formula  case  theory  E_mix (reference: TiSnS₂Se₂ and ZrSnS₂Se₂ sheets of the same type) [meV atom⁻¹]
ordered Zr₀.₅Ti₀.₅SnS₂Se₂  two-dimensional crystal  DFT (PBEsol)  4.393